Formula  Space group  Functional  C46 [GPa]
scandium thiophosphate  P2_1/c, No. 14  r²SCAN+rVV10  -7.4